First-principles data

AlIn2P2As [Cm] / DFT (PBEsol) (remark: doubtful) / static dielectric constant: 13.8
Ga2BP3 [Imm2], under biaxial strain of -1.5% in the (001) plane / DFT (PBEsol) (remark: doubtful) / static dielectric constant: 12.1
hexagonal lanthanum oxide, under biaxial strain of +1.5% in the (10-10) plane / DFT (PBEsol) / static dielectric constant: 27.7; vs measured: unstrained La2O3 (P-3m1): static permittivity = 30 (approximate)
LaLuO3 (lanthanum lutetium oxide) [P3m1], applied [0001]–[1-100] shear of +6.75% / DFT (PBE) / static dielectric constant: 22.7; vs measured: unstrained LaLuO3 (perovskite, Pnma): static permittivity = 22 (single crystal)
LiOH (lithium hydroxide) [R3m], uniaxial [0001] strain of -1.5% / DFT (PBEsol) / static dielectric constant: 7.8
HfGeTi2O8 [P2], with the lattice vectors of HfZrTi2O8 / DFT (PBEsol) / static dielectric constant: 53.5
RbCl (rubidium chloride) [Pm-3m] / DFT (PBEsol) / static dielectric constant: 7.7; vs measured: RbCl (NaCl structure, Fm-3m): static permittivity = 4.9 (300 K, 500 Hz to 20 MHz)
BaSnZr2O6 [Pmm2] / DFT (PBEsol) / static dielectric constant: 73.0
tetragonal lead titanate, uniaxial [110] strain of +2.4% / DFT (PBEsol) (remark: doubtful) / static dielectric constant: 201.8; vs measured: unstrained PbTiO3 (tetragonal perovskite, P4mm): static permittivity = 200 (298 K)
anatase-type tin dioxide, biaxially strained by +2.4% in the (001) plane, cell otherwise fixed / r2SCAN meta-GGA / static dielectric constant: 9.7; vs measured: unstrained SnO2 (P42/mnm): static permittivity = 12.6
alpha-lead fluoride [Pnma] / DFT (PBEsol) / static dielectric constant: 37.7; vs measured: PbF2 (cubic, Fm-3m): static permittivity = 29.3
Mg2STe [P3m1], +2% biaxial strain in the (0001) plane, other dimensions held / DFT (PBEsol) / static dielectric constant: 8.5